DFT results

1. uranium titanium oxide UTiO₅ (C2/c, No. 15): DFT-r2SCAN effective mass of electrons 11.00 m_e
2. C15H11FO (Cc): r²SCAN+rVV10 effective mass of electrons 4.60 m_e
3. cadmium arsenide CdAs₂ (Pna2₁, No. 33): r²SCAN+rVV10 effective mass of electrons 0.26 m_e [measured: CdAs2 (I4122): electron mass 0.2 m_e]
4. barium tin nitride BaSnN₂ (I-42d, No. 122): DFT-r2SCAN effective mass of electrons 0.34 m_e
5. potassium scandium tin bromide KScSn₂Br₈ (P2/m, No. 10): r²SCAN+rVV10 effective mass of electrons 1.00 m_e
6. C5H8N6O (P-1): r²SCAN+rVV10 effective mass of electrons 3.20 m_e
7. Cs₂IrCl₂F₄ (I4/mmm, No. 139): r²SCAN+rVV10 effective mass of electrons 40.00 m_e
8. SrZrV2O8 (C2/m): DFT-r2SCAN effective mass of electrons 1.30 m_e
9. NaAg2Cl5 (Cmcm): r²SCAN+rVV10 effective mass of electrons 1.30 m_e
10. lithium gadolinium oxide LiGdO₂ (P2₁/c, No. 14): DFT-r2SCAN effective mass of electrons 0.57 m_e
11. C₈H₁₄ (P2₁/c, No. 14): r²SCAN+rVV10 effective mass of electrons 2.50 m_e
12. vanadium selenide VSe₂ (R3m, No. 160): r²SCAN+rVV10 effective mass of electrons 1.30 m_e
13. InSbSe (Cm, No. 8): r²SCAN+rVV10 effective mass of electrons 0.20 m_e
14. strontium magnesium hydride Sr₂Mg₃H₁₀ (C2/m, No. 12): DFT-r2SCAN effective mass of electrons 0.73 m_e
15. C₁₂H₁₃BN₈ (P2₁, No. 4): r²SCAN+rVV10 effective mass of electrons 12.00 m_e
16. Fr₃RbTe₂O₈ (P-3m1, No. 164): DFT-r2SCAN effective mass of electrons 0.51 m_e
17. rubidium gold selenide RbAu₃Se₂ (P-3m1, No. 164): r²SCAN+rVV10 effective mass of electrons 0.38 m_e
18. Pr₃Mn₂Sb₃O₁₄ (R-3m, No. 166): r²SCAN+U effective mass of electrons 0.42 m_e
19. RbK3Tl4Br8 (R-3m): r²SCAN+rVV10 effective mass of electrons 0.45 m_e
20. C₄H₁₄CdCl₂N₂O₅S (P2₁, No. 4): r²SCAN+rVV10 effective mass of electrons 0.83 m_e
21. Rb6CaO4 (P63mc): DFT-r2SCAN effective mass of electrons 0.55 m_e
22. barium copper hydride BaCu₂H₄ (Cc, No. 9): DFT-r2SCAN effective mass of electrons 0.65 m_e
23. C₇H₁₇Cl₃NOTa (P-1, No. 2): r²SCAN+rVV10 effective mass of electrons 10.00 m_e
24. Ca2MgSi2O7 (P-421m): DFT-r2SCAN effective mass of electrons 0.51 m_e